{"formula": "the gas-phase dissociative electron attachment e⁻ + InMe2(OtBu) → InMe2⁻ + OtBu", "xc": "ωB97M-V//ωB97X-D3(BJ)", "remark": "not checked against measurements", "thermochemical onset at 0 K [eV]": 2.25}
{"formula": "Si0.5Ge0.5(100)-(2×1), with one H on each dimer atom", "case": "etch step (*Si)SiF3 + HF(g) → *SiH + SiF4(g) (HF breaking the last Si-Si back bond; once the site has reacted with 2 HF), at the Si that starts bonded to F at 1.58, F at 1.59, F at 1.59 and Si at 2.33 Å, whose 2.33 Å bond breaks, 1.22 nm² cell", "xc": "HSE06-D3(BJ)//r2SCAN+rVV10 with a ωB97M-V cluster correction", "remark": "not checked against measurements; may include the relief of strain in an etched pit; one random arrangement of the alloy", "reaction energy from separated reactants to separated products [eV]": -1.42, "ΔE_rxn from isolated reactants to adsorbed products (before desorption) [eV]": -1.75, "desorption energy of the gas-phase product [eV]": 0.33}
{"formula": "aqueous cleavage of the Ga-O bond of Ga(OH)2(H2O)-OSi(OH)3 (a cluster model of a silicate of Ga) by water", "case": "hydrolysis pathway, in pure water, 3 extra water molecules treated explicitly", "xc": "LC-ωPBE-D3(BJ)/SMD//B3LYP-D4", "remark": "this method missed its lab check; no saddle was found, so a constrained structure stands in for it; includes the metal's uptake of water; the metal may hold too few waters; forms with a further bridge, which can be much lower, were left out", "transition-state Gibbs energy with respect to the separated reactants (Ga–O scission, 25 °C) [kJ mol⁻¹]": 16.8}
{"formula": "originally adsorbate-free amorphous InGaZnO4 following oxygen-to-chlorine exchange (0.9 O removed per nm², 2 Cl added per O removed)", "case": "reaction O(surface) + Cl2(g) → 2 Cl(surface) + 1/2 O2(g), lateral cell area of 1.16 nm²", "xc": "rev-vdW-DF2//r2SCAN+rVV10", "remark": "not checked against measurements; one patch of a glass that a learned potential made", "average reaction energy from zero to this coverage [eV]": -1.98}
{"formula": "the aqueous cleavage of the Si-N bond of Si(NHSiH3)(NH2)2-NHSiH3 (a cluster model of silicon nitride) by HF2⁻", "case": "3 further explicit waters, etchant at 1 mol/L, an alternative to the lowest path found, associative path", "xc": "ωB97M-V/SMD//B3LYP-D4", "remark": "this method missed its lab check; ωB97M-V's Si-N barriers are far below those from measured etch rates", "activation free energy at 25 °C (largest rise from the reactants or any earlier minimum) [kJ mol⁻¹]": 73.2}
{"formula": "SiO2 on 4H-SiC(0001) and (000-1) (model 3)", "case": "C atom (bonded to 1 H at 1.10 Å and 3 Si at 1.86 to 1.87 Å; 0.8 Å into the 4H-SiC from the interface at the C face (000-1) of 4H-SiC) in a stack", "xc": "r2SCAN ΔSCF on HSE06 geometries", "remark": "atoms' shifts narrowly missed their lab check; one small model of the interface", "C 1s chemical shift from the average binding energy in the bulk-like region of the 4H-SiC [eV]": 0.30}
{"formula": "wurtzite AlN alloyed with La at 8.33% of the cation sites", "case": "zero external stress, random alloy modelled by one Al44La4N48 SQS", "xc": "GGA-PBEsol", "remark": "the same calculation in r2SCAN+rVV10 missed its lab check", "kt2 (electromechanical coupling) [%]": 7.2}
{"formula": "otherwise H-terminated Si(001)-2×1", "case": "band of the bend of SiH bonded to Cl and two Si (the lower in wavenumber of 2 such; one mode per cell) at the reacting site before the step Cl* + H* → HCl(g) (with one atom from each of two neighbouring top atoms that aren't dimerised (SiH-Cl and GeH-H); each site atom also has an outer H), lateral cell size 2.4 nm²", "xc": "rev-vdW-DF2", "harmonic vibrational frequency [cm^-1]": 622}
{"formula": "amorphous In-Zn oxide (In:Zn = 1:1)", "case": "O atom (bonded to 2 In and 2 Zn; 2.83 Å from the defect) at an O vacancy holding two H (charge +2; as one H on metal and a hydroxyl; the missing O was bonded to 2 In and 1 Zn; nearest metals Zn at 1.9 Å, In at 2.0 Å, In at 2.3 Å, In at 3.2 Å and In at 3.4 Å)", "xc": "LAK on r2SCAN geometries", "remark": "such values missed their lab check; a learned potential made the glass", "¹⁷O quadrupolar coupling constant C_Q [MHz]": 2.85}
{"formula": "sapphire (Al2O3)", "case": "Si(Al)–C(Al), charge 0, C3 symmetry, local vibrational mode: the only one", "xc": "r²SCAN", "fractional contribution of the defect's carbon atom to the kinetic energy of the mode": 0.75, "modal KE fraction (O neighbour, 1.50 Å from defect C)": 0.07, "fractional contribution to the mode's kinetic energy from the larger contributor of 2 oxygen atoms 1.51 Å from the defect's carbon": 0.07, "fraction of the mode's kinetic energy on an O atom 1.51 Å from the defect's C (smaller fraction of 2 such atoms)": 0.07, "angle between the c axis and the displacement of the defect C atom [°]": 1}
{"formula": "hydroxyl-covered β-Ga2O3(010) (5.8 bridging and 5.8 terminal OH/nm²) after OH-to-Br ligand exchange at 5.8 sites/nm²", "case": "reaction OH(surface) + 1/2 Br2(g) → Br(surface) + 1/2 O2(g) + 1/2 H2(g), lateral cell area of 1.37 nm²", "xc": "r2SCAN+rVV10", "remark": "not checked against measurements", "average reaction energy from zero to this coverage [eV]": 1.49}
{"formula": "bare MgO(100)", "case": "surface Mg atom (bonded to 5 O, and to O of the adsorbate; 0.1 Å above the adsorbate-free surface's top heavy atom; one of 2 alike) beside adsorbed atomic O, coverage 0.71 per nm²", "xc": "HSE06 ΔSCF on r2SCAN+rVV10 geometries", "Mg 2p3/2 binding energy shift relative to the substrate peak [eV]": 0.90}